When tantala [#12] (under biaxial strain of -2.25% in the (010) plane) is calculated with HSE06+BSE, the lowest direct exciton binding energy is 0.715 eV, the first bright exciton energy EX is 4.138 eV and the refractive index at 589 nm including excitonic effects is 2.080. Measurements on unstrained Ta2O5 (phase not stated) find a refractive index of 2.24 (single crystal, at 514.5 nm).

We ran HSE06+BSE on CaTiGe₂O₇ [#5] (under biaxial strain of -1% in the (001) plane) and found that its lowest direct exciton binding energy is 1.183 eV, its first bright exciton energy EX is 4.002 eV and its refractive index at 589 nm including excitonic effects is 2.098.

When MgSc₂O₄ [#64] is calculated with HSE06+BSE, the lowest direct exciton binding energy is 0.563 eV and the refractive index at 589 nm including excitonic effects is 2.092.

When LuAlB2O6 [R-3] is calculated with HSE06+BSE (remark: doubtful), the lowest direct exciton binding energy is 2.469 eV, the first bright exciton energy EX is 5.579 eV, the strong-absorption onset (α = 10 μm⁻¹) is 6.174 eV, the spectral reflectance at 589 nm is 9.230 % and the 589 nm refractive index is 1.873.